DFT results

| Compound | System | Theory | Remark | Result |
|---|---|---|---|---|
| RuO3 adsorbed on the Ru(0001) surface | - | rev-vdW-DF2 | this method missed its lab check on binding energies | adsorption free energy in the harmonic approximation at 200 °C and 10 Pa -3.49 eV; adsorption free energy in the harmonic approximation at 300 °C and 10 Pa -3.21 eV; adsorption free energy in the harmonic approximation at 400 °C and 10 Pa -2.92 eV |
| Si3Ge (P-4m2) with a substitutional In concentration of 3.8×10²⁰/cm³ (1.04% of Si lattice sites) | ordered alloy, periodic array of neutral dopants, site beside 2 Si and 2 Ge, at the undoped r2SCAN lattice, site symmetry mm2, no spin-orbit coupling | LAK on r²SCAN geometries | not checked against measurements; another form is close in energy, and other methods may prefer it | spectral weight of the unfolded band at the Fermi surface 67 %; contribution of indium orbitals to the band on the Fermi surface (FS) 8.7 %; host band weight on the substitution site before doping (at the Fermi surface) 0.7 % |